DFT results

1. SnSiO4 (P21), neutral O vacancy (site 2 of 4), 24-atom cell, from the pure elements: DFT-r2SCAN defect formation energy 3.76 eV
2. (001) monoclinic NaBiO2 surface (C2/c, no. 15), 4.8 Å thick: HSE06@PBE electron affinity 2.19 eV
3. orthorhombic TaNbO5 (Pmn21, no. 31): DFT-PBEsol (remark: doubtful: it includes the strain energy of another functional's geometry) energy of formation -2.86 eV per atom
4. (010) monoclinic ordered Ga0.5Al0.5N surface (Cm, no. 8), 7.9 Å thick: HSE06@PBE ionization potential 6.60 eV
5. (11-20) R8 Si surface, H-capped slab of thickness 7.1 Å: DFT-PBE calculated smallest direct gap 1.621 eV [measured: bulk Si (Fd-3m): smallest direct gap 3.5 eV (298 K, at zone centre)]
6. (11-20) trigonal ordered Cd0.5Zn0.5Se surface (P3m1, no. 156), 4.1 Å thick: PW91 electron affinity 3.58 eV
7. orthorhombic NaSbSeTe (Pmn21, no. 31): PBE+D3(BJ) volume 28.0 Å³ per atom
8. HfZrSi2 (Pmc21), (010) surface, 15.9 Å film: DFT-PBE work function 3.86 eV